First-principles data

| Compound | Symmetry | Method | Result |
|---|---|---|---|
| Zr₆CuAu | No. 200 | DFT (r2SCAN) | field gradient Vzz (Zr) 13.2 ×10²¹ V/m²; field gradient's asymmetry (Zr) 0.16; quadrupole coupling size (Zr) 56.2 MHz; highest NQR line (Zr) 16.8 MHz; field gradient Vzz (Cu) 0.00 ×10²¹ V/m²; field gradient Vzz (Au) 0.00 ×10²¹ V/m² |
| Ni₅Zn₂Ga | No. 139 | DFT (r2SCAN) | field gradient Vzz (Zn) -1.02 ×10²¹ V/m²; field gradient's asymmetry (Zn) 0.00; quadrupole coupling size (Zn) 3.00 MHz; highest NQR line (Zn) 0.899 MHz; field gradient Vzz (Ga) -0.04 ×10²¹ V/m² |